| Compound | Symmetry | Case | Functional | Remark | Result |
|---|---|---|---|---|---|
| interstitial O near the a-Al2O3/a-InGa3Zn2O8 interface | - | 2.4 Å into the amorphous Al2O3 from interface 1, bonded to 3 Al + 1 O at charge 0, bonded to 4 Al at charge -2 | TASK | one site in one model; a metastable level in HSE06; the same calculation in HSE06 missed its lab check | ε(0/-1) − E_VBM, a-InGa3Zn2O8 1.30 eV; ε(-1/-2) − E_VBM, a-InGa3Zn2O8 1.37 eV |
| ZrO2 | P42/nmc | Cd on Zr's site | r²SCAN | - | nearest-neighbor Cd-O distance (charge state 0) 2.20 Å; Cd dopant offset from the lattice site at q = 0 0.11 Å |
| monoclinic (P21/c) Hf0.5Zr0.5O2 with Y on 6.25% of the cation sites and P on 6.25% of the cation sites | - | stress-free, one quasi-random Hf14Zr14Y2P2O64 cell | DFT-LDA | not checked against measurements | shortest lattice parameter of the pseudocubic cell 5.112 Å; intermediate axis length of the pseudocubic unit cell 5.136 Å; length of the longest pseudocubic cell edge 5.304 Å |
| amorphous SiBCN containing 8 atomic percent hydrogen (modeled as Si28B24N54C8H10) | - | reaction B-N + CH3OH → B-OCH3 + H-N of one molecule with one B-N bond, at one 1.47 Å bond picked for a low product, with the attacked B bonded to 3 N, and the leaving N to 3 B at angles of 96° and 118° to the bond, in the product | r2SCAN+rVV10 | the glass is a bond-switching model; the molecule splits at another bond first; the attacked bond doesn't fully break | net Bader charge of the boron atom under attack 2.32 e; Bader charge on the leaving N atom -1.91 e; Bader effective charge of the O atom originating from the molecule -1.37 e; AIM charge on the hydrogen atom being transferred 0.43 e |
| La-doped monoclinic ZrO2 (P21/c) with La on 6.25% of cation sites and charge-compensating vacancies on 1.56% of O sites | - | clamped to the polar phase's (111) plane at +1% biaxial strain, in its own lowest orientation, one quasi-random Zr30La2O63 cell | HSE06 on r2SCAN+rVV10 geometries | not checked against measurements | HOMO offset relative to the polar Pca2_1 film, with levels aligned at the anions -0.10 eV; lowest unoccupied level relative to that of the polar Pca21 film, aligned at the anions -0.04 eV |
| adsorbed SiCl2F2 on Co/Si-terminated CoSi2(110) | - | - | detailed balance with unit sticking on rev-vdW-DF2 | this method missed its lab check on binding energies | log10 k_des(200 °C) in s⁻¹ 13.0; log10 k_des(300 °C) in s⁻¹ 13.4; log10 k_des(400 °C) in s⁻¹ 13.7 |
| clean nickel (111) surface | - | ordered monolayer of the phosphonic acid C10H6F17O3P (R-PO(OH)2 → RPO3H* + ½ H2, R = 1H,1H,2H,2H-perfluorodecyl), 3.21 molecules per nm², 1 per cell | rev-vdW-DF2 | this kind of calculation missed its lab check; such changes were mostly too negative | work function shift ΔΦ on coating 0.18 eV |
| rutile titania | - | tantalum replacing titanium, charge +1, atom: Ti with 6 O at 1.94 to 1.99 Å, 4.6 Å from the defect | HSE06 ΔSCF on r2SCAN geometries | such values missed their lab check, which had only other elements | EB(Ti 2p) − EB(Ti 2p, perfect crystal) -0.02 eV |
| amorphous In-Ga-Zn oxide (In:Ga:Zn = 3:2:1) | - | Ga atom (bonded to 4 O; 2.96 Å from the defect) at an O vacancy with one H 2.8 Å away (charge -1; as H on metal; the missing O was bonded to 4 In; the metals nearest to the vacant site are In at 1.7 Å, In at 2.0 Å, In at 2.2 Å, In at 2.4 Å and Ga at 3.4 Å) | LAK on r2SCAN geometries | such values missed their lab check; a learned potential made the glass; it may ionize in a larger cell; metals trap two of the electrons, and in HSE06 such forms are almost never as stable as charge +1 | NQCC C_Q for Ga-71 16.7 MHz |
| underdense amorphous InGaZnO4 of density 5.24 g/cm³ | - | In atom (neighbours O at 2.02, 2.09, 2.12, 2.19 and 2.21 Å; nearest metal In at 3.17 Å; 4.44 Å from the defect) at an O vacancy holding one H (charge 0; as H on metal; the missing O was bonded to 1 In and 2 Zn; nearest metals Zn at 1.6 Å, Zn at 2.0 Å, In at 2.1 Å, Zn at 3.8 Å and In at 4.0 Å) | LAK on r2SCAN geometries | a learned potential made the glass; it may ionize in a larger cell; this form is never the stable one in HSE06 | atomic s spin population ρs in the PAW sphere 0.004 electrons; np↑ − np↓ within the atomic PAW sphere -0.001 electrons; d-orbital spin population in the atom's PAW sphere 0.000 electrons |
| HfO2:(Sc,Mo) in the polar Pca2₁ phase, on 6.25% and 3.12% of cation sites respectively | - | stress-free, one quasi-random Hf29Sc2MoO64 cell | r²SCAN | not checked against measurements | mean high-frequency relative permittivity 4.84 |
| aqueous [Ce(C2H4NO2)2(OH)(H2O)3] | - | dodecahedral, doublet, ligand bound by 2 amine N and 2 carboxyl O; ligand, in any protonation state: glycinate | ωB97M-V/SMD//B3LYP-D4 with no outer waters | - | min. Wiberg BO for Ce–O(carboxyl) 0.40; highest Ce–O(carboxyl) Wiberg bond order 0.43; lowest Ce–N(amino) Wiberg bond order 0.30; max. Wiberg bond order Ce···N (ligand amine) 0.31; Wiberg index for the cerium–hydroxide bond 0.68; lowest Wiberg index between cerium and an aqua ligand 0.20 |